First-principles data

We ran r²SCAN ΔSCF on r²SCAN+rVV10 geometries on a surface Zn atom (bonded to 3 O, and to Cl of the adsorbate; 1.6 Å below the adsorbate-free surface's top heavy atom) beside intact adsorbed ZnCl2 on bare amorphous InGaZnO4 (coverage 0.86 per nm²) (remark: its lab check passed, but had no case like this; one small patch, and a learned potential made the glass; its calibration, in a metal, may not carry over) and found that its Zn 2p3/2 binding energy (referenced to the vacuum level of the adsorbate-free surface, calibrated to one measured line) is 1027.81 eV.